Simulation summary

[r2SCAN] Au2Ga2YZn2 [R-3m, No. 166]: free-carrier plasma energy without interband screening = 5.61 eV, minimum Drude plasma frequency over polarization directions = 4.63 eV, energy of the lowest-lying plasmon = 12.96 eV, −ε_1/ε_2 at 633 nm = 0.32, solar absorptivity of the opaque material = 37 %, light transmittance τ_v of a 10 nm layer = 32 %
[r2SCAN] Mg3AgZn8 [R3m]: free-carrier plasma energy without interband screening = 5.94 eV, energy of the lowest-lying plasmon = 11.82 eV, −ε_1/ε_2 at 633 nm = 0.53, solar absorptivity of the opaque material = 25 %, light transmittance τ_v of a 10 nm layer = 10 %, hyperbolic bandwidth = 0.00 eV